DFT results

We ran DFT-PBEsol on Li2AgNbO4 in P-6m2 (at 12 GPa) and found that its N(E) within ~0.2 eV of EF is 0.181 states/eV per atom. We ran DFT (LDA) on TiSnSe4 in P2/m (-2% biaxial strain in the (100) plane) and found that its N(E) within ~0.2 eV of EF is 0.279 states/eV per atom, its ΔE vs. the undeformed cell is 5.426 meV atom⁻¹ and its ⟨σ∥⟩ (tension positive) is -2.073 GPa. When MoVSe4 in P-6m2 (on the lattice of MoVS4) is calculated with DFT-PBE, the N(E) within ~0.2 eV of EF is 0.309 states/eV per atom, the near-EF spin polarization is -18.02 % and the max. atomic spin moment ms is 0.887 Bohr magnetons. We ran rSCAN on NiAl3 in R-3m (-1.5% biaxial strain in the (0001) plane) and found that its N(E) within ~0.2 eV of EF is 0.282 states/eV per atom and its mean Fermi speed is 7.835 10⁵ m/s.